Computed values

delta-WN, uniaxially strained by +1.5% along [11-20], zero transverse strain
functional: PBE
lowest optical phonon at the zone centre (negative if imaginary): 430.0 cm⁻¹

hexagonal calcium copper sulfide Ca2CuS3 (space group P-6)
functional: PET-OMat-S (machine-learned potential)
lowest optical phonon at the zone centre (negative if imaginary): -66.40 cm⁻¹